Computed values

compound	space group	system	theory	remark	result
tetragonal Sc2CuGa8 intermetallic	P4/mmm	B interstitial defect	r²SCAN	-	binding energy of an extra boron atom to the host lattice -1.77 eV; change in cell volume induced by one extra boron atom 17.0 Å^3; M_tot(host cell + one B atom) − M_tot(host cell) 0.00 μB
ZrCuSiAs-type LaMnAsO	P4/nmm	interstitial B	r²SCAN	-	binding energy of an extra boron atom to the host lattice -2.14 eV; change in cell volume induced by one extra boron atom 2.7 Å^3; M_tot(host cell + one B atom) − M_tot(host cell) 1 μB
orthorhombic Zr7Pt10 intermetallic	Cmce	B interstitial defect	r²SCAN	-	binding energy of an extra boron atom to the host lattice -0.41 eV; change in cell volume induced by one extra boron atom 8.4 Å^3; M_tot(host cell + one B atom) − M_tot(host cell) 0.00 μB
D022 titanium trialuminide	-	B interstitial defect	r²SCAN	-	binding energy of an extra boron atom to the host lattice -0.97 eV; change in cell volume induced by one extra boron atom 10.2 Å^3; M_tot(host cell + one B atom) − M_tot(host cell) 0.00 μB
orthorhombic scandium(II) oxide (ScO)	Pmmn	B interstitial defect	r²SCAN	-	binding energy of an extra boron atom to the host lattice -0.89 eV; change in cell volume induced by one extra boron atom 8.3 Å^3; M_tot(host cell + one B atom) − M_tot(host cell) 1.78 μB
tetragonal TmPt8 intermetallic	I4/mmm	B interstitial defect	r²SCAN	4f moments left out	binding energy of an extra boron atom to the host lattice 0.72 eV; change in cell volume induced by one extra boron atom 9.5 Å^3; M_tot(host cell + one B atom) − M_tot(host cell) 0.00 μB
orthorhombic Ca4Pd3Cu intermetallic	Pmm2	B interstitial defect	r²SCAN	with the framework broken	binding energy of an extra boron atom to the host lattice -1.04 eV
hexagonal TaRu7 intermetallic	P-6m2	B interstitial defect	BEEF-vdW	-	binding energy of an extra boron atom to the host lattice 0.16 eV; change in cell volume induced by one extra boron atom 8.2 Å^3; M_tot(host cell + one B atom) − M_tot(host cell) 0.00 μB
Pt2Al	Pmma	interstitial B	r²SCAN	-	binding energy of an extra boron atom to the host lattice -0.60 eV; change in cell volume induced by one extra boron atom 11.9 Å^3; M_tot(host cell + one B atom) − M_tot(host cell) 0.00 μB
ZrPd6Tl	P4/mmm	interstitial B	r²SCAN	-	binding energy of an extra boron atom to the host lattice 0.65 eV; change in cell volume induced by one extra boron atom 7.9 Å^3; M_tot(host cell + one B atom) − M_tot(host cell) 0.00 μB
tetragonal BiIn3Te2 (bismuth indium telluride)	I4/mmm	B interstitial defect	r2SCAN+rVV10	-	binding energy of an extra boron atom to the host lattice -2.56 eV; change in cell volume induced by one extra boron atom 19.3 Å^3; M_tot(host cell + one B atom) − M_tot(host cell) 0.00 μB
monoclinic Ti3NbC (titanium niobium carbide)	C2/m	B interstitial defect	r²SCAN	-	binding energy of an extra boron atom to the host lattice 0.51 eV; change in cell volume induced by one extra boron atom 9.4 Å^3; M_tot(host cell + one B atom) − M_tot(host cell) 0.00 μB
monoclinic NiRuS4 (nickel ruthenium sulfide)	P2_1/c	B interstitial defect	r²SCAN	with the framework broken	binding energy of an extra boron atom to the host lattice -2.41 eV
Sc4As3Te	Cmmm	interstitial B	r²SCAN	-	binding energy of an extra boron atom to the host lattice -2.48 eV; change in cell volume induced by one extra boron atom 9.5 Å^3; M_tot(host cell + one B atom) − M_tot(host cell) 0.00 μB
monoclinic ScNi3As2 (scandium nickel arsenide)	C2/m	B interstitial defect	r²SCAN	-	binding energy of an extra boron atom to the host lattice -0.82 eV; change in cell volume induced by one extra boron atom 9.3 Å^3; M_tot(host cell + one B atom) − M_tot(host cell) 0.00 μB
α-Sr2V2O7	P-1	interstitial B	r²SCAN	-	binding energy of an extra boron atom to the host lattice 0.20 eV; change in cell volume induced by one extra boron atom 14.3 Å^3; M_tot(host cell + one B atom) − M_tot(host cell) 3 μB